Simulation summary

We ran r²SCAN on CaMgSn2O6 (space group R-3) and found that its energy of formation is -2.4 eV per atom. When SrPtS (space group Pnma) is calculated with r2SCAN+rVV10, the energy of formation is -1.4 eV per atom.